First-principles data

Calculations on the lanthanum cadmium rhodium oxide La3CdRh4O14 (space group #5) with r2SCAN yield an average volume per atom of 12.6 Å³/atom.

With r2SCAN, we obtain for MoAl2 (space group P6222) an average volume per atom of 15.2 Å³/atom.

Calculations on SrCoAl4 (space group Pmma) with r2SCAN yield a D_calc of 3.74 g/cm³, a formation energy with respect to competing phases of 26 meV/atom, an energy of cohesion of 3.84 eV/atom and a DOS at the Fermi level of 0.36 per eV per atom.

Calculations on RaPbF6 (space group Cmme) with r2SCAN yield a high-frequency dielectric constant ε∞ (r2SCAN) of 2.68.